Sn2PbSi (space group P3m1), at 3 GPa; r2SCAN; density of electronic states g(E) within roughly 0.2 eV on either side of the Fermi level 0.168 states/eV per atom
MgCd<sub>3</sub> (space group Pm-3m); MN12-SX; density of electronic states g(E) within roughly 0.2 eV on either side of the Fermi level 0.337 states/eV per atom; average Fermi velocity 13.53 10⁵ m/s
YV<sub>2</sub>Ga<sub>2</sub> (space group I4/mmm); r2SCAN; density of electronic states g(E) within roughly 0.2 eV on either side of the Fermi level 0.901 states/eV per atom
WMoIrRh (space group Pmmm); HISS; density of electronic states g(E) within roughly 0.2 eV on either side of the Fermi level 0.330 states/eV per atom; average Fermi velocity 9.326 10⁵ m/s